Computed values

1. a-InGaZnO4 (low density, 4.75 g/cc), O atom (bonded to 2 In and 1 Ga; 2.73 Å from the defect) at interstitial H (charge +1; as a hydroxyl; nearest metals Ga at 2.4 Å, Zn at 2.6 Å, Ga at 3.2 Å, In at 3.2 Å and Ga at 3.4 Å): r2SCAN (remark: such values missed their lab check; a learned potential made the glass; includes a lasting rearrangement of the glass) quadrupole coupling C_Q of ¹⁷O 5.27 MHz, field-gradient asymmetry η 0.54